DFT results

MACE-MPA-0 (machine-learned potential) gives a neutral vacant As site (VAs) (next to 3 Al and 1 Ga) in Ga5AlN4As2 (P3m1) (36-atom host supercell, chemical potentials taken from the elemental phases) a defect formation energy of 0.49 eV.
MS2 gives neutral Mo on the Ta site (MoTa) in TaWMoN3 (R3) (24-atom host supercell, chemical potentials taken from the elemental phases) (remark: doubtful: it includes the strain energy of another functional's geometry) a defect formation energy of 1.77 eV.
PBEsol gives a Ti substitutional on Sc (TiSc) (site 1 of 2) in ordered Sc0.75Al0.25N (R-3m) (substituted fraction x = 1/12) a substitution energy of 0.14 eV.
PBEsol predicts that CuAu-ordered GaSb0.5As0.5 has a highest zone-centre vibration of the computed cell of 240.2 cm⁻¹ and an energy of mixing from GaAs and GaSb in the F-43m structure of 31.09 meV/atom.
r2SCAN+D3(BJ) predicts that a two-dimensional crystal of orthorhombic vanadium pentoxide (Pmmn) (N = 2 layers) has a cleavage energy of 0.50 J/m2.
PBE+D3(BJ) predicts that a two-dimensional crystal of Bi2Sb2SeTe5 (Cm) (N = 2 layers) has a cleavage energy of 0.45 J/m2.
r2SCAN predicts that TiIrSi2(100) surface (Pmn2_1) (slab thickness = 3.9 Å) has a density of states within about 0.2 eV of the Fermi level of 0.878 states/eV per atom.
PBE+D3(BJ) gives ordered Si1.5Ge0.5C(100) surface (I-4m2) (slab thickness = 6.6 Å) a density of states within about 0.2 eV of the Fermi level of 0.195 states/eV per atom.